DFT results

## Sr3Cu4As4 [#164]
r2SCAN meta-GGA results
mean Bader charge (Sr): 1.41 e
mean Bader charge (Cu): 0.03 e
mean Bader charge (As): -1.08 e

## InGa6Sn [#38]
r2SCAN meta-GGA results
mean Bader charge (In): 0.24 e
mean Bader charge (Ga): -0.06 e
mean Bader charge (Sn): 0.12 e

## Ca6Ag2S [#14]
r2SCAN meta-GGA results
mean Bader charge (Ca): 1.21 e
mean Bader charge (Ag): -2.79 e
mean Bader charge (S): -1.69 e

## Ba2YMoO6 [I4/mmm]
r²SCAN+U results
mean Bader charge (Ba): 1.59 e
mean Bader charge (Y): 2.20 e
mean Bader charge (Mo): 2.67 e
mean Bader charge (O): -1.34 e

## Zr3RuGa3Ge2 [P-62m]
r2SCAN meta-GGA results
mean Bader charge (Zr): 1.44 e
mean Bader charge (Ru): -1.27 e
mean Bader charge (Ga): -0.05 e
mean Bader charge (Ge): -1.46 e

## Ca2Pd3AuSi4 [#115]
r2SCAN meta-GGA results
mean Bader charge (Ca): 1.43 e
mean Bader charge (Pd): -0.77 e
mean Bader charge (Au): -1.04 e
mean Bader charge (Si): 0.12 e

## SrPt4In [#216]
r2SCAN meta-GGA results
mean Bader charge (Sr): 1.38 e
mean Bader charge (Pt): -0.53 e
mean Bader charge (In): 0.73 e

## Ba2Pd [#62]
r2SCAN meta-GGA results
mean Bader charge (Ba): 0.94 e
mean Bader charge (Pd): -1.88 e

## Ca2Ni4Ga3Si [#115]
r2SCAN meta-GGA results
mean Bader charge (Ca): 1.40 e
mean Bader charge (Ni): -0.62 e
mean Bader charge (Ga): -0.07 e
mean Bader charge (Si): -0.09 e

## SrAgZn [#187]
r2SCAN meta-GGA results
mean Bader charge (Sr): 1.37 e
mean Bader charge (Ag): -0.94 e
mean Bader charge (Zn): -0.44 e

## BaAg2CrS4 [#23]
r2SCAN meta-GGA results
mean Bader charge (Ag): 0.39 e
mean Bader charge (Ba): 1.53 e
mean Bader charge (Cr): 1.39 e
mean Bader charge (S): -0.93 e

## YVRu2 [#123]
r2SCAN meta-GGA results
mean Bader charge (Y): 1.45 e
mean Bader charge (V): 1.14 e
mean Bader charge (Ru): -1.29 e

## V4CrCo [P4/mmm]
r2SCAN meta-GGA results
mean Bader charge (V): 0.37 e
mean Bader charge (Cr): -0.46 e
mean Bader charge (Co): -1.03 e

## DyGa3 [#166]
r2SCAN meta-GGA results
mean Bader charge (Dy): 1.41 e
mean Bader charge (Ga): -0.47 e

## Rb3Cu2NiCl9 [#164]
r²SCAN+U results
mean Bader charge (Rb): 0.87 e
mean Bader charge (Cu): 0.95 e
mean Bader charge (Ni): 1.18 e
mean Bader charge (Cl): -0.63 e

## BaZnBe2O4 [#190]
r2SCAN meta-GGA results
mean Bader charge (Ba): 1.56 e
mean Bader charge (Zn): 1.18 e
mean Bader charge (Be): 1.76 e
mean Bader charge (O): -1.57 e